First-principles data

ordered Al0.5In0.5Pt (No. 25) by BEEF-vdW → density of states within about 0.2 eV of the Fermi level 0.354 states/eV per atom, mean Fermi velocity 7.625 10⁵ m/s
Zr2As (No. 139), +1% uniaxial strain along [001] by GGA-PBEsol → density of states within about 0.2 eV of the Fermi level 0.595 states/eV per atom, energy relative to the unstrained cell 1.384 meV/atom, uniaxial stress, positive in tension 2.140 GPa
IrAg7 (No. 225) by HISS → density of states within about 0.2 eV of the Fermi level 0.283 states/eV per atom
ordered Sn0.4Si0.1Ge0.5 (No. 44) by r2SCAN meta-GGA → density of states within about 0.2 eV of the Fermi level 0.048 states/eV per atom
HfCu6Ga (No. 123) by HSE03 → density of states within about 0.2 eV of the Fermi level 0.397 states/eV per atom
Pt2NiGa (No. 123), +2.25% shear strain between [001] and [100] by r2SCAN meta-GGA → density of states within about 0.2 eV of the Fermi level 0.454 states/eV per atom, mean Fermi velocity 3.735 10⁵ m/s, spin polarisation near the Fermi level -51.84 %, largest spin moment on one atom 0.708 μB, energy relative to the unstrained cell 2.191 meV/atom, shear stress 2.257 GPa
ZnHf4InC2 (No. 187) by r2SCAN meta-GGA → density of states within about 0.2 eV of the Fermi level 0.460 states/eV per atom
Ti2ZnGa (No. 139), on the lattice of Ti2ZnSn by DFT-LDA → density of states within about 0.2 eV of the Fermi level 0.976 states/eV per atom, mean Fermi velocity 3.371 10⁵ m/s
MoNiAl (No. 187) by LDA (VWN) → density of states within about 0.2 eV of the Fermi level 1.412 states/eV per atom, mean Fermi velocity 2.244 10⁵ m/s, largest spin moment on one atom 0.000 μB
W2AlNi (No. 25), on the lattice of W2IrNi by HISS → density of states within about 0.2 eV of the Fermi level 0.598 states/eV per atom, mean Fermi velocity 3.325 10⁵ m/s
Nb4N5 (No. 87), +1.5% uniaxial strain along [100] by r2SCAN meta-GGA → density of states within about 0.2 eV of the Fermi level 0.214 states/eV per atom, energy relative to the unstrained cell 3.688 meV/atom, uniaxial stress, positive in tension 6.788 GPa
La2Rh4NiPdB2 (I4/mmm), +3% uniaxial strain along [001] by HSE06 hybrid DFT → density of states within about 0.2 eV of the Fermi level 0.134 states/eV per atom, energy relative to the unstrained cell 8.772 meV/atom, uniaxial stress, positive in tension 6.158 GPa
Pd8Te (No. 139) by HSE06 hybrid DFT → density of states within about 0.2 eV of the Fermi level 0.594 states/eV per atom
Nb2SnSSe5 (No. 156) by rVV10 → density of states within about 0.2 eV of the Fermi level 0.580 states/eV per atom, shear modulus (Hill average) 22.87 GPa, Young's modulus (Hill average) 57.67 GPa, elastic constant C11 115.4 GPa, elastic constant C12 29.09 GPa, elastic constant C13 15.70 GPa
ordered Mg0.5Zn1.5Ni (No. 191) by HISS → density of states within about 0.2 eV of the Fermi level 0.358 states/eV per atom, shear modulus (Hill average) 46.17 GPa, Young's modulus (Hill average) 120.8 GPa, elastic constant C11 148.0 GPa, elastic constant C12 70.52 GPa, elastic constant C13 76.89 GPa
TiRu2RhAl2 (No. 65), +2.4% uniaxial strain along [010], other dimensions held by TM → density of states within about 0.2 eV of the Fermi level 0.398 states/eV per atom
LaZnAl (No. 12) by GGA-PBEsol → density of states within about 0.2 eV of the Fermi level 0.729 states/eV per atom, resistivity times mean free path, ρλ (mean over directions) 17.16 10⁻¹⁶ Ω m²
Li2AuIn (No. 216) by HISS → density of states within about 0.2 eV of the Fermi level 0.262 states/eV per atom, mean Fermi velocity 12.50 10⁵ m/s
VPt2Se4Te2 (No. 12) by r2SCAN+rVV10 → density of states within about 0.2 eV of the Fermi level 0.311 states/eV per atom, spin polarisation near the Fermi level 33.22 %, shear modulus (Hill average) 22.30 GPa, Young's modulus (Hill average) 57.77 GPa, largest spin moment on one atom 1.772 μB, Poisson's ratio (Hill average) 0.295
TiWAu (No. 164) by vdW-DF-cx → density of states within about 0.2 eV of the Fermi level 0.875 states/eV per atom
La2InCuSi2 (P-6m2), on the lattice of La2AgCuSi2 by HSEsol+SOC → density of states within about 0.2 eV of the Fermi level 0.558 states/eV per atom
In4N2PBi (P3m1) by rev-vdW-DF2 → density of states within about 0.2 eV of the Fermi level 0.252 states/eV per atom
ordered Hf0.25Zr0.75C (No. 221), on the lattice of HfNb3C4 by r2SCAN meta-GGA → density of states within about 0.2 eV of the Fermi level 0.116 states/eV per atom
ZrZn (No. 62) by DFT-LDA → density of states within about 0.2 eV of the Fermi level 0.628 states/eV per atom
Pt2CuAs (No. 225) by HSE06 hybrid DFT → density of states within about 0.2 eV of the Fermi level 0.491 states/eV per atom, mean Fermi velocity 6.379 10⁵ m/s
Y3In (No. 123) by DFT-LDA → density of states within about 0.2 eV of the Fermi level 1.180 states/eV per atom, mean Fermi velocity 2.302 10⁵ m/s
Ba2Ag2In (No. 71) by WC → density of states within about 0.2 eV of the Fermi level 0.684 states/eV per atom
AuGa (No. 62) by GGA-PBEsol → density of states within about 0.2 eV of the Fermi level 0.225 states/eV per atom
Mo3Pt (P2/m) by r2SCAN+SOC → density of states within about 0.2 eV of the Fermi level 0.826 states/eV per atom, mean Fermi velocity 3.874 10⁵ m/s
YPdGa6 (P4/mmm) by PBEsol+U+SOC (remark: doubtful) → density of states within about 0.2 eV of the Fermi level 0.270 states/eV per atom
BaCu3O4 (Cmmm) by GGA-PBEsol → density of states within about 0.2 eV of the Fermi level 0.332 states/eV per atom, spin polarisation near the Fermi level 2.13 %, largest spin moment on one atom 0.205 μB
ZrTiCSe (No. 160) by GGA-PBEsol → density of states within about 0.2 eV of the Fermi level 0.174 states/eV per atom, mean Fermi velocity 3.354 10⁵ m/s, shear modulus (Hill average) 124.9 GPa, Young's modulus (Hill average) 301.3 GPa, elastic constant C11 315.5 GPa, elastic constant C12 80.43 GPa